First-principles data

With PBEsol, we obtain for PdSi (C2/m) (on the lattice of NiSi) an elastic Debye temperature of 421.7 K.

Calculations on CrFe3 (Pm-3m) with PBEsol (remark: doubtful) yield an elastic Debye temperature of 625.6 K.

With r2SCAN, we obtain for Nb2Rh2InSb (I-42d) an elastic Debye temperature of 340.6 K.

Calculations on Hf2MoPb (P4/mmm) with PBEsol yield an elastic Debye temperature of 220.0 K.

Calculations on ordered In0.5Al0.5S (Cm) (lattice fixed to that of InAlSe2) with PBEsol yield an elastic Debye temperature of 153.5 K.

Calculations on Tl2MnSiTe4 (I-42m) with r2SCAN yield an elastic Debye temperature of 140.5 K.

With r2SCAN, we obtain for MgSc2SiN4 (I-42m) an elastic Debye temperature of 609.0 K.

Calculations on Bi3O4I (P4/mmm) with r2SCAN yield an elastic Debye temperature of 248.2 K.